Q: What does PET-OMat-S (machine-learned potential) give for Mo3Fe [Pm-3n] (on the lattice of V3Fe)?
A: The longitudinal wave velocity of the polycrystalline aggregate is 7.886 km/s, the transverse sound velocity vt of the polycrystalline aggregate is 3.770 km/s and the θD from elastic constants is 543.4 K.

Q: What does DFT-PBEsol give for hafnium zirconium titanium oxide (HfZrTi2O8) [Cm, no. 8]?
A: The effective mass of electrons is 0.83 m_e.